MgHgZnTe3 (Cm)
functional: r2SCAN
hole conductivity effective mass (directional harmonic mean): 0.239 mₑ

cubic indium trifluoride (InF$_3$) (Pm$\bar{3}$m, no. 221), (110) biaxial strain, ε$_∥$ = -3%, ε$_⊥$ = 0
functional: LDA
remark: doubtful
hole conductivity effective mass (directional harmonic mean): 0.855 mₑ

orthorhombic HfTeO$_4$ (Cmmm, no. 65)
functional: mBJ
hole conductivity effective mass (directional harmonic mean): 2.268 mₑ

Na3AlCSe (Ima2), +2% biaxial strain in the (001) plane
functional: LDA
hole conductivity effective mass (directional harmonic mean): 1.756 mₑ

InGa2N3 (Cm), -3% uniaxial strain along [010]
functional: GLLB-SC
remark: doubtful
hole conductivity effective mass (directional harmonic mean): 0.387 mₑ

ScNaZr2O6 (I-42m)
functional: PBEsol
hole conductivity effective mass (directional harmonic mean): 1.259 mₑ

monoclinic Ga$_3$In$_5$Se$_5$S$_3$ (Pm, no. 6), +1% (001) biaxial strain
functional: PBE+D3
remark: doubtful: the gap is so narrow that the bands may be inverted
hole conductivity effective mass (directional harmonic mean): 0.115 mₑ

LiBiTi2O6 (R3), -1% biaxial strain in the (0001) plane
functional: PBEsol
remark: doubtful
hole conductivity effective mass (directional harmonic mean): 1.916 mₑ